Q: What does PBEsol (partly with r2SCAN force constants) + T-matrix and Boltzmann transport give for gallium-site tin in GaN (charge state +1, free-carrier scattering neglected, defect concentration 1 × 10²⁰ cm⁻³, directionally averaged) (remark: the same calculation in r2SCAN missed its lab check on dopants that give free carriers; the defect's scattering is probably a little low)?
A: The lattice thermal conductivity at 300 K with a boundary scattering length of 20 nm is 17.7 W/mK, the lattice thermal conductivity at 300 K with a boundary scattering length of 100 nm is 43.2 W/mK and the lattice thermal conductivity at 300 K with a boundary scattering length of 1000 nm is 89.2 W/mK.

Task: estimate the r2SCAN + T-matrix and Boltzmann transport result for phosphorus-site fluorine in GaP (charge state +2, off-center F, free-carrier scattering neglected) (remark: this method missed its lab check on dopants that give free carriers; the defect's scattering is probably a little low).
Answer: lattice thermal conductivity at 300 K for a defect concentration of 1 × 10¹⁷ cm⁻³ 103 W/mK, lattice component of the thermal conductivity at 300 K with 1 × 10¹⁸ defects per cm³ 93.5 W/mK, kL (300 K, defect conc. 1e19 cm⁻³) 62.3 W/mK, phononic thermal conductivity at 300 K with 1 × 10²⁰ defects per cubic centimeter 28.8 W/mK and κ_lat(300 K) at a defect concentration of 1×10²¹ cm⁻³ 10.8 W/mK

Task: estimate the r2SCAN + T-matrix and Boltzmann transport result for silicon-site beryllium in 4H-SiC (4H polytype, Si(h) site, q = -2, no phonon-carrier scattering, defect concentration 1×10²⁰ cm⁻³, directionally averaged) (remark: this method missed its lab check on dopants that give free carriers; the defect's scattering is probably a little low; the change in the bonds probably reaches beyond the atoms calculated).
Answer: κL (300 K, defect IFC perturbation only) 314 W/mK

Task: estimate the PBEsol (partly with r2SCAN force constants) + T-matrix and Boltzmann transport result for aluminum-site antimony in corundum (Al₂O₃) (charge state +2, free-carrier scattering neglected, defect concentration 1 × 10²⁰ cm⁻³, directionally averaged) (remark: the same calculation in r2SCAN missed its lab check on dopants that give free carriers; the defect's scattering is probably a little low).
Answer: lattice thermal conductivity at 300 K with a boundary scattering length of 20 nm 10.3 W/mK, lattice thermal conductivity at 300 K with a boundary scattering length of 100 nm 15.6 W/mK and lattice thermal conductivity at 300 K with a boundary scattering length of 1000 nm 22.2 W/mK